Simulation summary

1. 4H-silicon carbide, complex of substitutional Ga on the Si site and substitutional Ga on the Si site, 4H polytype, charge -1, spin 1/2, on the hexagonal site of Si and the hexagonal site of Si, about Cs symmetry, nucleus: Si with 4 C at 1.85 to 1.90 Å, 3.56 Å from the atom with the most spin, mean of 2 alike: HSE spin density integrated over the atom's Voronoi cell -0.001 electrons, s-orbital spin population in the atom's PAW sphere -0.001 electrons, p-orbital spin population in the atom's PAW sphere -0.003 electrons, d-orbital spin population in the atom's PAW sphere 0.003 electrons
2. ordered Hf₀.₅Zr₀.₅O₂ (space group Pc), complex of substitutional Y on the Zr site and substitutional F on the O site, polar orthorhombic phase, Hf and Zr in alternate (001) planes, charge -1, spin 1/2, on the O site with 1 Hf and 2 Zr at a mean 2.11 Å, about C1 symmetry, nucleus: Zr with 6 O at 2.11 to 2.40 Å and 1 F at 2.19 Å, with the most spin: PBEsol on HSE06 geometries (remark: this charge is never the stable one) spin density integrated over the atom's Voronoi cell 0.354 electrons
3. baddeleyite-type hafnia, complex of substitutional Sc on the Hf site and substitutional In on the Hf site, charge -1, spin 1/2, about C1 symmetry, nucleus: Hf with 7 O at 2.05 to 2.25 Å, 2.1 Å from the atom with the most spin: DD-PBE0 on HSE06 geometries (remark: a lower, rearranged state exists) spin density integrated over the atom's Voronoi cell -0.009 electrons